Relaxed structures from a DFT study of a Ga vacancy near the interface of Al2O3 on In0.5Ga0.5As(110)

They can include metastable forms and reference structures, such as a clean host or a free molecule. Learned potentials proposed many of the starting structures, and made any amorphous part.

A periodic cell (Al60As54Ga29H4In24O90, charge +3), relaxed in r2SCAN:
261
Lattice="11.849 0 0 0 12.4576 0 0.4713 -0.3127 30.4117" pbc="T T T"
As 1.601 4.033 0.132
As 1.58 8.137 0.181
As 7.34 8.223 0.162
As 1.549 12.316 0.335
As 7.821 4.096 0.416
Ga 3.045 6.096 0.474
Ga 9.069 1.869 0.631
Ga 8.878 6.423 0.66
Ga 8.899 10.016 0.723
Ga 2.687 10.199 0.819
As 7.704 12.254 0.791
Ga 2.658 1.978 0.874
H 8.489 12.269 2.087
In 0.17 4.045 2.339
In 0.228 8.136 2.422
In 6.023 8.12 2.437
In 6.078 4.064 2.451
In 0.111 12.256 2.52
As 10.451 1.943 2.643
As 4.405 2.022 2.599
As 4.403 6.067 2.558
As 10.399 6.119 2.566
As 4.371 10.159 2.604
As 10.394 10.149 2.657
In 5.796 12.308 2.671
Ga 8.952 1.905 4.643
As 1.657 4.009 4.556
As 7.616 3.988 4.597
Ga 3.09 6.041 4.629
Ga 8.984 6.07 4.621
As 1.714 8.109 4.592
As 7.586 8.122 4.574
As 1.697 12.287 4.63
Ga 3.023 1.944 4.671
Ga 3.034 10.199 4.681
Ga 8.937 10.196 4.655
As 7.557 12.286 4.659
In 11.915 3.961 6.631
In 11.913 8.112 6.61
As 4.398 1.898 6.747
As 10.325 1.879 6.728
In 6.019 3.958 6.678
As 4.416 6.023 6.715
As 10.325 6.035 6.711
In 6.005 8.101 6.659
As 4.423 10.189 6.731
As 10.324 10.196 6.713
In 11.926 12.27 6.676
In 5.996 12.281 6.75
Ga 3.012 6.009 8.732
As 1.664 8.1 8.702
Ga 3.009 1.88 8.789
Ga 8.978 1.873 8.806
As 1.637 3.941 8.758
As 7.614 3.93 8.787
Ga 8.958 6.017 8.772
As 7.611 8.094 8.755
Ga 3.025 10.177 8.753
Ga 8.963 10.175 8.767
As 1.66 12.252 8.783
As 7.615 12.26 8.828
In 11.888 8.07 10.732
In 6.012 3.896 10.845
In 11.911 3.928 10.844
As 4.429 5.966 10.772
In 5.99 8.055 10.792
As 4.437 10.154 10.808
As 10.311 1.848 10.948
As 4.373 1.855 10.896
As 10.304 5.992 10.879
As 10.304 10.166 10.869
In 11.921 12.237 10.852
In 5.987 12.26 10.862
As 1.77 7.998 12.713
Ga 3.138 5.931 12.831
Ga 3.079 10.091 12.832
Ga 8.811 10.107 12.832
As 1.673 3.933 12.938
Ga 8.948 5.977 12.946
As 7.541 8.02 12.924
As 1.727 12.172 12.917
Ga 3.013 1.865 12.957
Ga 8.926 1.883 13.011
As 7.554 3.928 13.012
As 7.554 12.253 13.04
In 11.958 8.044 14.65
As 10.267 10.104 14.824
In 5.633 12.222 14.785
In 11.943 12.145 14.931
As 4.405 5.998 14.966
As 10.29 5.987 15.031
As 4.359 10.008 14.986
As 10.475 1.813 15.05
In 6.033 3.912 15.145
In 12.013 3.99 15.069
In 6.063 8.013 15.065
As 4.323 1.956 15.154
Ga 2.647 6.338 16.646
Ga 2.718 9.991 16.803
As 9.931 8.803 16.878
As 1.11 8.185 17.003
As 1.645 12.257 17.003
Ga 2.752 2.029 17.074
As 7.944 3.514 17.125
Ga 8.98 5.768 17.161
As 1.511 4.242 17.306
As 7.532 7.856 17.27
Ga 9.993 1.974 17.433
H 3.475 9.604 18.205
O 3.586 6.742 18.253
O 10.267 10.068 18.327
H 7.257 3.586 18.468
O 11.038 2.981 18.573
O 10.404 0.656 18.903
O 3.354 1.577 18.905
O 9.993 5.596 18.918
O 5.046 4.224 19.098
Al 11.007 11.498 19.098
Al 11.48 4.63 19.235
Al 2.124 0.22 19.353
Al 3.886 5.467 19.416
Al 3.884 8.079 19.395
O 5.286 9.184 19.526
O 5.943 11.938 19.513
Al 7.065 8.646 19.728
O 0.765 11.268 19.734
O 8.788 7.825 19.86
Al 9.75 9.264 19.855
O 8.037 10.108 19.919
Al 4.08 2.824 19.956
Al 11.164 1.961 20.094
O 2.844 4.239 20.195
Al 4.908 10.794 20.225
O 3.188 11.355 20.208
O 1.085 1.41 20.327
Al 9.016 6.186 20.296
O 2.283 8.459 20.271
O 5.965 2.419 20.362
Al 6.286 4.147 20.391
O 0.744 5.803 20.394
O 4.572 6.754 20.441
O 7.379 5.533 20.52
Al 1.892 10.185 20.509
Al 6.288 0.737 20.586
O 11.305 8.66 20.696
O 11.074 3.732 20.808
O 10.198 10.906 20.777
Al 0.82 7.506 20.904
O 7.997 0.562 21.082
Al 8.432 11.306 21.099
Al 1.75 4.719 21.492
O 6.771 8.098 21.465
O 3.632 2.251 21.64
Al 5.924 6.5 21.589
O 10.479 1.286 21.668
Al 1.952 1.868 21.801
O 5.429 4.676 21.846
O 9.904 6.092 21.872
O 5.265 0.435 21.96
Al 11.27 10.066 22.028
O 5.088 10.302 21.99
O 1.241 10.049 22.146
Al 8.68 1.599 22.348
Al 10.33 4.367 22.269
O 1.247 3.298 22.491
O 8.896 3.384 22.616
Al 6.544 9.428 22.63
O 7.862 10.663 22.62
O 2.688 5.517 22.739
O 0.633 7.195 22.712
O 1.452 0.57 22.915
Al 5.002 2.024 22.896
Al 11.459 0.555 22.954
Al 10.693 7.275 23.047
Al 4.751 11.673 23.121
O 6.806 2.171 23.22
O 5.217 6.697 23.177
O 10.455 9.004 23.198
O 11.066 11.374 23.313
Al 4.417 5.094 23.364
O 11.303 4.564 23.705
Al 1.968 9.716 23.718
O 8.989 0.603 23.826
Al 2.022 6.685 23.946
O 2.923 8.259 23.871
O 4.468 3.435 24.036
Al 7.67 3.496 24.016
O 4.191 0.791 24.122
O 3.205 10.974 24.094
O 6.134 8.83 24.223
O 6.14 11.671 24.179
O 11.343 1.744 24.253
Al 0.636 3.152 24.256
Al 7.899 11.646 24.302
Al 2.408 0.614 24.442
Al 4.564 7.728 24.431
Al 10.694 10.165 24.634
O 6.869 4.825 24.673
O 10.176 6.807 24.65
O 2.168 2.309 24.885
O 3.655 6.069 24.93
O 0.706 9.793 24.918
O 8.859 10.366 25.05
Al 9.808 1.568 25.102
O 8.843 3.031 25.309
Al 11.305 5.426 25.291
O 0.964 6.479 25.42
Al 5.674 0.298 25.531
Al 3.774 2.835 25.55
O 12.166 3.902 25.847
O 7.453 0.236 25.938
Al 6.565 8.564 25.938
Al 3.247 10.991 25.941
O 2.116 -0.12 26.022
O 7.547 7.069 26.068
Al 9.301 7.083 26.182
O 4.831 8.23 26.169
Al 6.862 5.383 26.313
O 4.962 1.741 26.376
O 10.774 10.313 26.422
O 4.848 11.381 26.392
O 3.042 4.009 26.728
Al 3.813 5.643 26.667
O 10.107 1.467 26.797
O 10.237 5.693 26.764
O 2.5 9.701 26.841
Al 0.639 9.947 26.799
Al 8.984 10.115 26.855
O 7.113 9.847 27.014
Al 8.968 3.094 27.124
O 5.399 5.493 27.13
Al 1.206 6.847 27.192
Al 1.369 3.7 27.27
O 9.44 8.391 27.346
O 7.754 4.368 27.482
O 2.921 6.974 27.47
O 12.147 8.291 27.615
Al 3.735 8.573 27.562
Al 7.844 0.325 27.675
Al 1.765 0.36 27.798
O 0.943 1.999 27.773
Al 5.725 10.709 27.826
O 0.507 11.502 27.935
O 0.761 5.287 27.968
O 9.067 11.526 27.983
O 7.979 1.997 28.139
Al 4.92 1.269 28.181
Al 11.085 1.885 28.206
O 6.215 -0.105 28.341
O 3.364 0.591 28.345
O 10.386 3.523 28.283
Al 10.868 5.22 28.359
O 4.687 9.572 28.591
Al 10.67 8.261 28.667
Al 6.957 3.356 28.827
Al 10.729 11.509 28.783
O 5.421 2.656 29.037
O 10.516 6.601 29.377
O 10.687 0.747 29.471
O 10.575 9.843 29.498
H 4.586 5.798 29.74

A periodic cell (Al60As54Ga29H4In24O90, charge +2, net moment 1 μB), relaxed in r2SCAN:
261
Lattice="11.849 0 0 0 12.4576 0 0.4713 -0.3127 30.4117" pbc="T T T"
As 1.589 4.05 0.154
As 1.576 8.159 0.199
As 7.339 8.231 0.164
As 1.559 12.335 0.338
As 7.817 4.108 0.412
Ga 3.035 6.11 0.489
Ga 9.067 1.876 0.631
Ga 8.88 6.434 0.66
Ga 8.904 10.025 0.712
As 7.704 12.261 0.796
Ga 2.666 1.997 0.878
Ga 2.676 10.219 0.857
H 8.489 12.272 2.092
In 0.165 4.051 2.364
In 0.224 8.147 2.444
In 6.02 8.128 2.443
In 6.075 4.076 2.457
In 0.107 12.27 2.519
As 4.401 2.033 2.614
As 4.394 6.077 2.574
As 10.392 6.127 2.576
As 4.365 10.166 2.632
As 10.438 1.952 2.655
As 10.388 10.161 2.659
In 5.793 12.317 2.678
As 1.645 4.011 4.584
As 7.6 3.993 4.613
Ga 8.972 6.075 4.633
As 1.696 8.112 4.626
As 7.572 8.127 4.588
As 1.682 12.291 4.639
Ga 3.014 1.947 4.689
Ga 8.937 1.908 4.659
Ga 3.079 6.045 4.651
Ga 3.021 10.201 4.71
Ga 8.927 10.2 4.662
As 7.541 12.289 4.676
As 10.299 1.879 6.749
In 6.001 3.959 6.702
In 11.897 3.958 6.661
As 4.395 6.023 6.742
As 10.304 6.033 6.729
In 5.989 8.1 6.68
In 11.897 8.11 6.655
As 10.304 10.194 6.723
In 11.905 12.271 6.684
As 4.381 1.897 6.769
As 4.401 10.185 6.763
In 5.981 12.277 6.778
Ga 2.988 1.877 8.817
Ga 8.942 1.864 8.831
As 1.612 3.939 8.79
As 7.577 3.928 8.822
Ga 2.989 6.009 8.767
Ga 8.937 6.008 8.794
As 1.628 8.09 8.762
As 7.589 8.087 8.777
Ga 3 10.162 8.793
Ga 8.939 10.172 8.78
As 1.641 12.247 8.784
As 7.58 12.248 8.866
As 4.386 5.975 10.816
In 5.972 8.049 10.827
In 11.871 8.054 10.824
In 11.884 12.233 10.839
As 4.35 1.835 10.918
In 5.963 3.891 10.886
In 11.89 3.912 10.889
As 10.269 5.975 10.906
As 4.394 10.13 10.852
As 10.283 10.153 10.871
In 5.951 12.234 10.923
As 10.273 1.843 10.965
Ga 8.789 10.177 12.83
Ga 3.075 5.959 12.875
Ga 8.861 5.953 12.945
As 1.662 8.011 12.877
Ga 3.05 10.066 12.897
As 1.719 12.16 12.88
Ga 3.045 1.82 13.021
Ga 8.842 1.828 13.007
As 1.694 3.897 12.957
As 7.524 8.05 12.954
As 7.479 3.893 13.065
As 7.448 12.236 13.104
In 11.816 7.968 14.845
As 10.222 10.043 14.839
In 11.851 12.127 14.795
As 10.428 1.805 15.032
As 10.274 5.883 14.975
As 4.383 5.979 14.995
As 4.305 10.072 15.042
In 12.024 3.934 15.065
In 5.976 8.051 15.062
As 4.335 1.75 15.223
In 5.924 3.827 15.207
In 6.014 12.084 15.404
Ga 2.626 6.339 16.666
Ga 2.629 9.849 16.814
As 8.847 10.182 16.864
As 1.52 12.177 16.982
Ga 2.743 2.066 17.082
As 7.955 3.627 17.15
Ga 9.078 5.878 17.122
As 7.622 7.966 17.218
As 1.004 8.078 17.15
As 1.496 4.236 17.32
Ga 9.968 2.022 17.405
O 3.626 6.737 18.241
H 3.439 9.559 18.219
O 10.37 10.162 18.195
O 11.053 3.002 18.545
Al 11.402 11.61 18.499
H 7.39 3.635 18.557
O 10.492 0.644 18.798
O 3.403 1.566 18.882
O 10.009 5.649 18.91
O 5.081 4.207 19.092
Al 2.202 0.21 19.348
Al 11.441 4.629 19.267
Al 3.929 5.465 19.401
Al 3.918 8.084 19.383
O 5.317 9.201 19.501
O 5.934 11.987 19.537
Al 7.129 8.701 19.687
O 0.783 11.279 19.722
Al 9.881 9.376 19.757
O 8.051 10.196 19.751
O 8.873 7.931 19.86
Al 11.221 1.913 20.006
Al 4.115 2.822 19.952
O 2.88 4.247 20.187
Al 4.927 10.799 20.213
O 3.205 11.338 20.192
O 1.144 1.432 20.269
Al 9.034 6.274 20.273
O 2.326 8.439 20.283
O 6.017 2.443 20.429
Al 6.333 4.169 20.378
O 0.723 5.757 20.392
O 4.616 6.752 20.42
O 7.398 5.592 20.484
Al 1.884 10.167 20.496
Al 6.327 0.753 20.628
O 11.399 8.668 20.632
O 10.944 3.683 20.805
Al 0.848 7.481 20.871
O 10.154 10.796 20.897
Al 8.465 11.267 21.044
O 8.053 0.557 21.076
O 6.803 8.129 21.42
Al 1.771 4.722 21.478
O 10.64 1.21 21.616
O 3.623 2.25 21.616
Al 5.972 6.522 21.563
Al 1.944 1.886 21.776
O 5.484 4.686 21.845
O 9.859 6.071 21.873
O 5.303 0.484 22
Al 11.283 10.033 22.018
O 5.089 10.325 21.977
O 1.266 10.058 22.146
Al 8.985 1.49 22.225
Al 10.195 4.324 22.267
O 1.227 3.314 22.471
O 8.753 3.23 22.601
Al 6.539 9.435 22.595
O 7.848 10.649 22.565
O 2.707 5.555 22.692
O 0.629 7.15 22.681
O 1.489 0.582 22.899
Al 4.903 2.034 22.948
Al 11.539 0.491 22.971
Al 10.695 7.245 23.03
O 5.245 6.723 23.146
Al 4.766 11.685 23.137
O 10.499 8.966 23.203
Al 4.42 5.135 23.323
O 11.124 11.34 23.348
O 9.017 0.572 23.747
O 11.19 4.498 23.698
Al 1.998 9.736 23.719
O 2.931 8.263 23.831
O 6.488 1.996 23.859
Al 2.024 6.699 23.916
O 4.341 3.497 23.99
O 4.126 0.803 24.098
Al 7.594 3.336 24.12
O 3.247 10.963 24.097
O 11.319 1.697 24.243
Al 0.577 3.137 24.241
O 6.147 8.845 24.191
Al 7.93 11.606 24.226
O 6.182 11.7 24.157
Al 4.573 7.752 24.395
Al 2.387 0.65 24.454
O 10.169 6.789 24.635
Al 10.737 10.127 24.628
O 6.917 4.794 24.651
O 2.126 2.335 24.899
O 3.662 6.101 24.897
O 0.733 9.754 24.919
O 8.899 10.355 25.011
Al 9.772 1.478 25.122
Al 5.85 0.607 25.302
O 8.875 2.986 25.32
Al 11.277 5.415 25.268
O 0.957 6.466 25.385
Al 3.741 2.901 25.539
O 12.137 3.907 25.828
O 7.592 0.309 25.89
Al 6.584 8.58 25.902
Al 3.338 11.078 25.936
O 2.105 -0.11 26.009
O 7.554 7.076 26.044
O 4.851 8.243 26.13
Al 9.304 7.089 26.168
O 4.974 1.848 26.332
Al 6.877 5.38 26.279
O 4.928 11.557 26.32
O 10.807 10.335 26.412
Al 3.822 5.689 26.637
O 3.02 4.07 26.711
O 10.158 1.457 26.809
O 10.234 5.698 26.759
O 2.55 9.773 26.812
Al 0.684 9.982 26.78
Al 9.011 10.133 26.822
O 7.146 9.878 26.95
Al 9.01 3.106 27.121
O 5.409 5.502 27.087
Al 1.356 3.725 27.239
Al 1.216 6.866 27.151
O 9.465 8.405 27.32
O 2.931 7.026 27.434
O 7.771 4.37 27.459
Al 3.763 8.627 27.513
Al 7.893 0.348 27.648
O 12.181 8.317 27.598
Al 5.758 10.794 27.713
Al 1.784 0.38 27.781
O 0.967 2.026 27.778
O 0.77 5.313 27.945
O 0.529 11.523 27.939
O 9.094 11.53 27.971
Al 4.948 1.274 28.101
O 8.033 2.013 28.145
Al 11.112 1.894 28.22
O 6.274 -0.062 28.313
O 3.388 0.604 28.311
O 10.418 3.539 28.284
Al 10.882 5.243 28.352
O 4.739 9.643 28.495
Al 10.697 8.283 28.644
Al 6.976 3.354 28.805
Al 10.748 11.52 28.774
O 5.442 2.65 28.996
O 10.529 6.627 29.365
O 10.703 0.755 29.482
O 10.589 9.853 29.494
H 4.569 5.808 29.748

A periodic cell (Al60As54Ga29H4In24O90, net moment 1 μB), relaxed in r2SCAN:
261
Lattice="11.849 0 0 0 12.4576 0 0.4713 -0.3127 30.4117" pbc="T T T"
As 1.622 4.107 0.165
As 1.602 8.217 0.216
As 7.357 8.271 0.18
As 1.604 12.401 0.331
As 7.818 4.162 0.427
Ga 3.063 6.171 0.505
Ga 9.073 1.917 0.631
Ga 8.903 6.47 0.655
Ga 8.934 10.049 0.712
As 7.722 12.294 0.803
Ga 2.714 2.064 0.881
Ga 2.706 10.277 0.867
H 8.521 12.308 2.089
In 0.193 4.114 2.374
In 6.097 4.152 2.482
In 0.251 8.21 2.467
In 6.046 8.195 2.468
In 0.14 12.34 2.515
As 10.457 2.015 2.649
As 4.429 2.102 2.627
As 4.411 6.151 2.596
As 10.414 6.191 2.579
As 4.386 10.235 2.653
As 10.414 10.228 2.66
In 5.821 12.383 2.697
As 1.659 4.094 4.596
As 7.629 4.079 4.622
As 7.592 8.212 4.614
As 1.697 12.373 4.649
Ga 3.033 2.031 4.702
Ga 8.966 1.989 4.67
Ga 3.094 6.131 4.675
Ga 9 6.162 4.651
As 1.706 8.197 4.663
Ga 3.041 10.283 4.738
Ga 8.955 10.283 4.673
As 7.564 12.371 4.691
In 6.027 4.059 6.712
In 11.913 4.06 6.683
In 6.014 8.197 6.725
In 11.912 8.216 6.711
As 10.31 10.295 6.74
In 11.922 12.366 6.708
As 4.399 1.998 6.77
As 10.314 1.977 6.76
As 4.413 6.123 6.754
As 10.319 6.138 6.75
As 4.419 10.28 6.789
In 5.998 12.376 6.801
Ga 2.997 1.991 8.823
As 1.628 4.059 8.797
As 7.597 4.05 8.819
Ga 3.013 6.129 8.792
Ga 8.959 6.136 8.837
As 1.645 8.207 8.819
As 7.587 8.2 8.834
Ga 3.027 10.272 8.841
Ga 8.941 10.285 8.81
As 1.663 12.353 8.797
Ga 8.955 1.97 8.858
As 7.575 12.362 8.891
As 4.367 6.128 10.848
As 4.339 1.975 10.908
In 5.955 4.033 10.869
In 11.875 4.037 10.884
As 10.293 6.122 10.943
In 6.008 8.172 10.945
In 11.893 8.222 10.912
As 4.417 10.248 10.901
As 10.27 10.283 10.881
In 11.913 12.326 10.868
In 5.948 -0.079 10.969
As 10.301 1.948 10.958
As 1.643 4.048 12.948
Ga 2.966 6.137 12.873
As 1.725 12.278 12.92
Ga 8.909 1.947 13.045
Ga 2.978 1.961 12.989
As 7.498 3.995 12.985
Ga 8.844 6.065 12.984
Ga 3.143 10.241 13.014
Ga 8.925 10.327 12.968
As 7.502 -0.074 13.077
As 1.609 8.231 13.055
As 7.577 8.191 13.053
In 11.364 8.335 14.835
In 11.765 12.132 14.765
As 4.342 6.201 14.874
In 5.795 4.06 15.009
As 4.27 1.944 15.126
As 10.46 1.916 15.052
In 11.969 4.03 15.061
As 10.221 5.992 15.053
As 4.643 10.327 15.086
As 9.891 10.385 15.171
In 6.145 8.152 15.284
In 6.199 0.104 15.395
Ga 2.652 6.231 16.621
As 1.311 8.239 16.634
Ga 2.894 10.078 16.746
As 7.549 3.626 16.945
As 1.574 12.202 16.942
Ga 2.736 2.013 17.061
Ga 8.925 5.844 17.151
As 1.432 4.176 17.334
Ga 9.868 1.547 17.444
As 6.866 7.039 17.535
As 7.448 1.234 17.597
H 6.623 4.078 18.03
H 3.437 9.605 18.198
O 10.776 9.875 18.224
O 3.431 6.663 18.303
O 10.809 2.811 18.544
Al 11.536 11.359 18.505
O 10.684 0.403 18.82
O 3.454 1.491 18.867
O 9.93 5.48 18.875
O 4.984 4.13 19.156
Al 11.346 4.443 19.178
Al 2.239 0.149 19.345
Al 3.81 5.38 19.433
Al 3.905 7.99 19.405
O 8.128 9.99 19.394
Al 7.184 8.505 19.519
O 5.271 9.123 19.519
Al 9.895 9.282 19.588
O 8.922 7.801 19.841
O 0.925 11.265 19.763
O 6.334 11.64 19.942
Al 11.257 1.747 19.959
Al 4.057 2.746 19.987
O 2.795 4.135 20.227
O 3.322 11.313 20.22
O 1.195 1.397 20.253
Al 9.024 6.159 20.26
O 2.332 8.413 20.283
Al 4.98 10.66 20.335
Al 6.279 4.097 20.395
O 0.722 5.742 20.39
O 4.551 6.647 20.435
O 5.972 2.386 20.497
O 7.396 5.453 20.53
Al 1.973 10.144 20.556
Al 6.41 0.73 20.674
O 11.385 8.577 20.686
Al 8.243 11.178 20.673
O 11.048 3.617 20.792
O 10.007 10.689 20.826
Al 0.854 7.442 20.895
O 8.139 0.545 21.019
O 6.792 8.013 21.325
Al 1.672 4.658 21.494
Al 5.951 6.434 21.528
O 10.719 1.159 21.622
O 3.6 2.148 21.639
Al 1.912 1.825 21.801
O 5.443 4.618 21.864
O 9.869 5.978 21.861
Al 11.193 9.978 21.928
O 5.356 0.43 22.029
O 5.033 10.217 22.093
Al 9.061 1.419 22.183
Al 10.247 4.246 22.237
O 1.252 10.017 22.154
O 7.765 10.524 22.324
O 1.208 3.234 22.535
Al 6.511 9.273 22.511
O 8.8 3.159 22.577
O 2.666 5.487 22.695
O 0.629 7.096 22.708
O 1.47 0.525 22.938
Al 4.902 1.996 22.933
Al 11.524 0.434 23.026
Al 10.686 7.2 22.981
O 5.223 6.684 23.113
O 10.487 8.913 23.195
Al 4.836 11.649 23.212
Al 4.375 5.091 23.303
O 11.091 11.27 23.294
O 8.97 0.467 23.675
O 11.179 4.417 23.712
Al 2.007 9.71 23.709
O 2.933 8.228 23.832
O 6.511 2.009 23.867
Al 2.014 6.661 23.904
Al 8.008 11.395 23.875
O 4.331 3.455 23.99
O 4.152 0.77 24.096
Al 7.659 3.341 24.082
O 3.254 10.945 24.123
O 6.2 8.782 24.158
O 6.32 11.726 24.191
O 11.216 1.59 24.319
Al 0.512 3.017 24.289
Al 4.578 7.707 24.378
Al 2.418 0.574 24.458
O 6.971 4.792 24.62
O 10.181 6.74 24.607
Al 10.772 10.072 24.583
O 2.114 2.251 24.94
O 3.668 6.065 24.885
O 0.753 9.723 24.919
O 8.908 10.319 24.933
Al 6.087 0.73 25.238
Al 9.544 1.306 25.202
Al 11.287 5.371 25.248
O 8.881 2.961 25.322
O 0.966 6.426 25.387
Al 3.744 2.828 25.526
O 12.138 3.868 25.847
Al 6.611 8.552 25.874
O 2.118 -0.164 26.029
O 7.779 0.543 25.956
O 7.579 7.05 26.046
Al 3.371 11.043 25.96
Al 9.331 7.069 26.138
O 4.875 8.22 26.102
O 5.048 1.823 26.303
Al 6.903 5.351 26.255
O 4.969 11.479 26.312
O 10.816 10.346 26.365
Al 3.838 5.645 26.618
O 3.044 4.022 26.704
O 10.258 5.688 26.754
O 2.568 9.738 26.829
Al 0.699 9.975 26.763
Al 9.027 10.139 26.763
O 10.152 1.461 26.851
O 7.187 9.855 26.913
Al 9.043 3.084 27.128
O 5.43 5.475 27.06
Al 1.237 6.85 27.134
Al 1.376 3.7 27.234
O 9.495 8.404 27.276
O 7.786 4.343 27.45
O 2.957 6.995 27.422
Al 3.799 8.596 27.499
O 12.197 8.305 27.585
Al 7.961 0.381 27.717
Al 5.803 10.759 27.688
Al 1.806 0.359 27.783
O 0.991 2.009 27.806
O 0.799 5.301 27.945
O 0.541 11.499 27.948
O 9.119 11.507 27.963
Al 4.993 1.243 28.059
Al 11.13 1.889 28.234
O 6.325 -0.086 28.285
O 3.424 0.593 28.276
O 8.102 2.03 28.263
O 10.449 3.54 28.309
Al 10.91 5.241 28.343
O 4.798 9.594 28.483
Al 10.705 8.28 28.615
Al 6.995 3.359 28.814
Al 10.764 11.511 28.775
O 5.472 2.617 28.975
O 10.54 6.63 29.353
O 10.723 0.742 29.496
O 10.607 9.841 29.49
H 4.604 5.866 29.769
